Computed values

Calculations on Ag₂ClBr (110) [I4̄2d, No. 122] (t_film = 4.2 Å) with r2SCAN yield an EA of 3.69 eV.
Calculations on BaMg₃La₂ [P4/mmm, No. 123] with PBEsol yield a lowest ω_opt(Γ) (< 0 if imaginary) of 60.13 cm^-1.
With HSE06, we obtain for a neutral Si self-interstitial in Mg₃Y₃PtSi₂ [P6̄2m, No. 189] (calculated in a cell of 27 atoms) a D(E) averaged from about 0.4 eV below to about 0.4 eV above E_F of 0.285 states/eV per atom.
Calculations on substitutional In on the Cd site in NaTlCdTe₂ [C2/m, No. 12] (1 out of 6) with vdW-DF (remark: doubtful: it includes the strain energy of another functional's geometry) yield a substitution energy of 0.58 eV.
With PBEsol, we obtain for InAl₅ [P4/mmm, No. 123] a calculated energy gap of 0.00 eV.
Calculations on HfSnSe₂Te₂ (100) [C2/m, No. 12] (t_film = 12.4 Å) with r2SCAN yield a calculated energy gap of 0.00 eV.
With MACE-MPA-0 (machine-learned potential), we obtain for substitutional Ga on the Ta site in 2H-TaSe₂ [P6₃/mmc, No. 194] (1 out of 8) (remark: doubtful: it includes the strain energy of another functional's geometry) a substitution energy of 2.55 eV.
With r2SCAN, we obtain for substitutional Cd on the Bi site (6-fold site) in Bi₃SbO₇ [P1̄, No. 2] (1 out of 12) a net magnetic moment of the simulation cell (spin only) of 1 μB and a largest on-site spin moment of 0.143 μB.
Calculations on substitutional Fe on the Pt site in Rb₂PtTe₂ [C2/m, No. 12] (1 out of 7) with DD-PBE0 (remark: doubtful: the run may have ended in a false, metastable or unconverged electronic or spin state) yield a calculated largest eigenvalue gap in the neighborhood of the Fermi level of 1.514 eV, a calculated HOMO-LUMO energy gap ΔE_HL of 1.514 eV, a net magnetic moment of the simulation cell (spin only) of 4 μB and a largest on-site spin moment of 3.407 μB.
With TASK, we obtain for Mg₂C (110) [Fm3̄m, No. 225] (t_film = 3.8 Å) an ionization potential of 3.10 eV.
With HISS, we obtain for MgAu₆Zn₅ (001) [Immm, No. 71] (t_film = 6.6 Å) (remark: doubtful: it includes the strain energy of another functional's geometry) a surface energy per unit area of 0.96 J m⁻².
Calculations on a neutral Sn-on-Se antisite defect (site 1 of 8) in Sn₂Pt₃S₂Se₈ [P3m1, No. 156] (45-atom supercell, elemental reference states) with MS1 (remark: doubtful: it includes the strain energy of another functional's geometry) yield an energy of formation of 1.43 eV.
With rev-vdW-DF2, we obtain for BaScAu (100) [P4/nmm, No. 129] (t_film = 12.0 Å) an E_vac − E_F of 2.71 eV.
With vdW-DF-cx, we obtain for ScAgZn₂ (110) [Fm3̄m, No. 225] (t_film = 18.0 Å) a calculated energy gap of 0.00 eV.
With MACE-MPA-0 (machine-learned potential), we obtain for Ca₂ZnCdAs₂ [P2/m, No. 10] a Debye temperature Θ_D from the average sound velocity of 233.0 K.
Calculations on YRh₄Ga₂Al [R3̄m, No. 166] with MACE-MPA-0 (machine-learned potential) (remark: without LO-TO splitting) yield a highest optical phonon frequency at Γ of 331 cm^-1.